DFT results

Nb2RuCu3 (P63/mmc) by PET-OMat-S (machine-learned potential) -> V/N 14.3 Å3/atom